DFT results

compound  space group  theory  computed energy band gap [eV]
rhombohedral MgHfO₃  R3c  hybrid DFT (HSE06)  6.93